With r²SCAN+rVV10//rev-vdW-DF2, we obtain for the reaction MoOCl4* → MoCl4* + O* on Mo/N-terminated β-Mo2N(001) (remark: the same calculation in rev-vdW-DF2 missed its lab check; may include the slab's own magnetism; it probably has a faster way to split) an ETS − EIS, with the adsorbed reactant as initial state of 1.34 eV and an apparent activation energy relative to the gas-phase reactant of -5.65 eV.